DFT results

stibnite antimony(III) sulfide, K incorporated on the Sb sublattice, Wyckoff position 4c, coordinated by 6 S at an average distance of 2.84 Å by DFT-HSE06 => distance from the K atom to its nearest neighbour, S (charge 0) 2.98 Å, displacement of the K atom from the lattice site (charge 0) 0.77 Å, distance from the K atom to its nearest neighbour, S (charge -2) 3.02 Å, displacement of the K atom from the lattice site (charge -2) 0.57 Å